Simulation summary

- SnAuPd(110) (space group I4mm), 10.0 Å slab: HSE12s density of states within about 0.2 eV of the Fermi level 0.237 states/eV per atom
- Mg3Ca(10-10) (space group P6_3/mmc), 11.7 Å slab: r²SCAN+D4 (remark: doubtful) density of states within about 0.2 eV of the Fermi level 0.587 states/eV per atom
- Ti6Ta2Mo (space group P-3): HSE density of states within about 0.2 eV of the Fermi level 0.511 states/eV per atom
- Ti2CaN3 (space group Immm): mBEEF density of states within about 0.2 eV of the Fermi level 0.388 states/eV per atom
- D019 WIr3 (space group P63/mmc), (10-10) surface, 9.5 Å film: r²SCAN density of states within about 0.2 eV of the Fermi level 0.567 states/eV per atom
- CrHf2N3(001) (space group Immm), 13.8 Å slab: GGA-PBEsol density of states within about 0.2 eV of the Fermi level 0.329 states/eV per atom, spin polarisation near the Fermi level 1.70 %, largest spin moment on one atom 2.320 μB
- PdBaAs(11-20) (space group P-6m2), 8.6 Å slab: PBEsol+SOC density of states within about 0.2 eV of the Fermi level 0.779 states/eV per atom
- AgBa5(110) (space group P4/mmm), 8.8 Å slab: r²SCAN+SOC density of states within about 0.2 eV of the Fermi level 1.427 states/eV per atom
- PdCoCaGe2 (space group I-4m2): TASK density of states within about 0.2 eV of the Fermi level 0.427 states/eV per atom, spin polarisation near the Fermi level 3.50 %, largest spin moment on one atom 1.271 μB
- NiY2As2 (space group P6_3/mmc): DFT-LDA density of states within about 0.2 eV of the Fermi level 0.280 states/eV per atom
- CuScY(110) (space group I4mm), 11.7 Å slab: SOGGA density of states within about 0.2 eV of the Fermi level 1.447 states/eV per atom
- In3Ru(100) (space group Pnma), 7.3 Å slab: HSE density of states within about 0.2 eV of the Fermi level 0.321 states/eV per atom
- In2Te(001) (space group C2/m), 12.4 Å slab: mBEEF density of states within about 0.2 eV of the Fermi level 0.234 states/eV per atom
- Ba2LaAg6 (space group P6/mmm), (10-10) surface, 21.6 Å film: r²SCAN (remark: doubtful) density of states within about 0.2 eV of the Fermi level 0.564 states/eV per atom
- InZrSc(10-10) (space group P6_3/mmc), 8.6 Å slab: r²SCAN+D3(BJ)-ATM (remark: doubtful: the cells may differ in a second way, such as a distortion that only some of them made, so their differences needn't come from the stated change) density of states within about 0.2 eV of the Fermi level 1.115 states/eV per atom
- Bi2AgF8(110) (space group C2/m), 10.5 Å slab: HSE density of states within about 0.2 eV of the Fermi level 0.160 states/eV per atom
- GaInAg2Y4 (space group R-3m): r²SCAN density of states within about 0.2 eV of the Fermi level 0.642 states/eV per atom
- SnAgBa(100) (space group P4/nmm), 9.7 Å slab: r²SCAN+SOC density of states within about 0.2 eV of the Fermi level 0.689 states/eV per atom
- TiZr3As4(11-20) (space group P3m1), 3.7 Å slab: DFT-LDA density of states within about 0.2 eV of the Fermi level 0.587 states/eV per atom
- HfRhAs (space group P-62m): r²SCAN+D3(BJ)-ATM density of states within about 0.2 eV of the Fermi level 0.357 states/eV per atom
- CuAg6(11-20) (space group R-3), 11.2 Å slab: vdW-DF2 density of states within about 0.2 eV of the Fermi level 0.292 states/eV per atom
- TiWCr2N2 (space group P4mm), (110) surface, 8.3 Å film: r²SCAN density of states within about 0.2 eV of the Fermi level 0.397 states/eV per atom
- InPdBa (space group C2/m): OFR2 density of states within about 0.2 eV of the Fermi level 0.669 states/eV per atom
- Ag2FeLa5, slab cut parallel to the (010) plane, around 12 Å in thickness, indices relative to the ordered structure's axes: DFT-LDA density of states within about 0.2 eV of the Fermi level 0.982 states/eV per atom